DFT results

Compound & Case & Method & Remark & Result \\
\hline
Si(100)-(2×1), with one F on each dimer atom & etch step F(g) → F (on its neighbour Si), with the surface's Si-Si parted (the first reaction of F• near the Ge-Si back bond of (*Si)2GeF2; once the site has reacted with 1 F2; Ge in place of the reacting Si atom), 1.18 nm² cell & r²SCAN+rVV10 & - & zero-point correction to the reaction energy (from the separated reactants to the product) 0.05 eV \\
otherwise H-covered Si(001)-2×1 with unrebonded SB steps & reaction Cl* + H* → HCl(g) (recombinative desorption) at two neighbouring atoms of a step's edge (Ge-Cl and Ge-H), 4.73 nm² cell & r²SCAN+rVV10 & a state with two lone dangling bonds may have a lower, spin-polarized form; its electronic state is in doubt & zero-point correction to the reaction energy (to the separated products) -0.06 eV \\